Computed values

r2SCAN run on Ti₂Si₃ (space group Fmmm) finished: net magnetic moment μ = 0.00 μ_B/atom
PBEsol run on Sc₄CSb₂ (space group I4/mmm) finished: net magnetic moment μ = 0.00 μ_B/atom
HSE06 run on TlTiSbO₆ (space group P312) finished: net magnetic moment μ = 0.00 μ_B/atom
r2SCANh run on Ca3Ga2Ge3O12 (space group Ia-3d) finished: net magnetic moment μ = 0.00 μ_B/atom
r2SCAN run on Tb₆As₅ (space group C2/m) (remark: 4f moments left out) finished: net magnetic moment μ = 0.00 μ_B/atom
r2SCAN run on Mg₄GeN₄ (space group P1̄) finished: net magnetic moment μ = 0.00 μ_B/atom
r2SCAN run on La₄Ir₆O₁₉ (space group I23) finished: net magnetic moment μ = 0.07 μ_B/atom
r2SCAN run on Hg₂Cd₂ZnTe₅ (space group C2) finished: net magnetic moment μ = 0.00 μ_B/atom
HSE06+D3 run on GaAlAsP (space group R3m) finished: net magnetic moment μ = 0.00 μ_B/atom
r2SCAN run on Ba₂Sc₂(B₂O₅)(BO₃)₂ (space group C2/c) finished: net magnetic moment μ = 0.00 μ_B/atom
r2SCAN run on warwickite-type MgScO(BO₃) finished: net magnetic moment μ = 0.00 μ_B/atom
r2SCAN run on MgZrN2 (space group R-3m) finished: net magnetic moment μ = 0.00 μ_B/atom
r2SCAN run on AgGe3Te4 (space group Pm) finished: net magnetic moment μ = 0.00 μ_B/atom
r2SCAN+rVV10 run on Cd₃ZnS₄ (space group Pmn2₁) finished: net magnetic moment μ = 0.00 μ_B/atom
r2SCANh run on Cs₂HgSiTe₄ (space group I4̄2m) finished: net magnetic moment μ = 0.00 μ_B/atom
r2SCAN run on Tb₇NiI₁₂ (space group R3̄) (remark: 4f moments left out; the magnetic order is undecided) finished: net magnetic moment μ = 0.00 μ_B/atom
r2SCAN+rVV10 run on Bi4O7 (space group P-1) finished: net magnetic moment μ = 0.00 μ_B/atom
r2SCAN run on AgAlCr4Se8 (space group F-43m) finished: net magnetic moment μ = 0.86 μ_B/atom
r2SCAN run on CrTi₄N₅ (space group I4/m) finished: net magnetic moment μ = 0.00 μ_B/atom
HSE06 run on K3AuS2 (space group R-3c) finished: net magnetic moment μ = 0.00 μ_B/atom
HSE06+D3 run on P₄S₃ (space group Pnma) finished: net magnetic moment μ = 0.00 μ_B/atom
r2SCAN run on SrGa₂S₄ (space group Cccm) finished: net magnetic moment μ = 0.00 μ_B/atom
HSE06 run on ZnBeO₂ (space group Pna2₁) finished: net magnetic moment μ = 0.00 μ_B/atom
r2SCAN run on La₂Pd₆Sb (space group Fm3̄m) finished: net magnetic moment μ = 0.00 μ_B/atom